| crystal | symmetry | functional | result |
|---|---|---|---|
| Pd1 Sc3 Se1 | Cmcm, orthorhombic | r2SCAN meta-GGA | mean atoms-in-molecules (AIM) charge on Sc 1.42 e; mean atoms-in-molecules (AIM) charge on Pd -2.59 e; mean atoms-in-molecules (AIM) charge on Se -1.66 e |
| Cl2 Na5 P1 S4 | Amm2, orthorhombic | r2SCAN meta-GGA | mean atoms-in-molecules (AIM) charge on Na 0.87 e; mean atoms-in-molecules (AIM) charge on P 1.58 e; mean atoms-in-molecules (AIM) charge on S -1.04 e; mean atoms-in-molecules (AIM) charge on Cl -0.89 e |
| Ca1 Ge2 In3 La2 Pd1 | Amm2, orthorhombic | r2SCAN meta-GGA | mean atoms-in-molecules (AIM) charge on Ca 1.38 e; mean atoms-in-molecules (AIM) charge on La 1.41 e; mean atoms-in-molecules (AIM) charge on Pd -1.12 e; mean atoms-in-molecules (AIM) charge on In -0.11 e; mean atoms-in-molecules (AIM) charge on Ge -1.38 e |
| CaAuF4 | I4/mcm | r2SCAN meta-GGA | mean atoms-in-molecules (AIM) charge on Ca 1.71 e; mean atoms-in-molecules (AIM) charge on Au 1.19 e; mean atoms-in-molecules (AIM) charge on F -0.72 e |
| ZrTaAl4 | F-43m | r2SCAN meta-GGA | mean atoms-in-molecules (AIM) charge on Zr 1.14 e; mean atoms-in-molecules (AIM) charge on Ta -0.04 e; mean atoms-in-molecules (AIM) charge on Al -0.27 e |
| C6H4BrCu2N5 | Cc, monoclinic | r2SCAN+rVV10 | mean atoms-in-molecules (AIM) charge on Cu 0.67 e; mean atoms-in-molecules (AIM) charge on C 0.33 e; mean atoms-in-molecules (AIM) charge on N -0.63 e; mean atoms-in-molecules (AIM) charge on H 0.11 e; mean atoms-in-molecules (AIM) charge on Br -0.62 e |
| La3Ga4Ge | I4/mcm | r2SCAN meta-GGA | mean atoms-in-molecules (AIM) charge on La 1.40 e; mean atoms-in-molecules (AIM) charge on Ga -0.70 e; mean atoms-in-molecules (AIM) charge on Ge -1.41 e |
| Ag1 Cl6 Tl2 V1 | C2/m, monoclinic | r2SCAN+U+rVV10 | mean atoms-in-molecules (AIM) charge on Tl 0.79 e; mean atoms-in-molecules (AIM) charge on Ag 0.62 e; mean atoms-in-molecules (AIM) charge on V 1.76 e; mean atoms-in-molecules (AIM) charge on Cl -0.66 e |